Compound  Space group  Case  Theory  Remark  Result
zinc-blende GaAs  No. 216  gallium–arsenic divacancy, +1 charge state, S = 1/2, symmetry close to Cs  DD-PBE0 on HSE06 geometries  sensitive to the k-mesh  total arsenic spin population 0.85 electrons; total gallium spin population 0.15 electrons
alpha-quartz SiO2  P3221  As on Si's site next to interstitial F, charge -1, spin 1/2, about C1 symmetry  DD-PBE0 on HSE06 geometries  this charge is never the stable one  total arsenic spin population 0.44 electrons; total fluorine spin population 0.08 electrons; total oxygen spin population 0.46 electrons; total silicon spin population 0.01 electrons
4H-SiC  P63mc  As on Si's site next to interstitial H, 4H polytype, charge +1, spin 1/2, on the quasi-cubic site of Si, about Cs symmetry  DD-PBE0 on HSE06 geometries  this charge is never the stable one  total arsenic spin population 0.36 electrons; total carbon spin population 0.36 electrons; total hydrogen spin population 0.11 electrons; total silicon spin population 0.16 electrons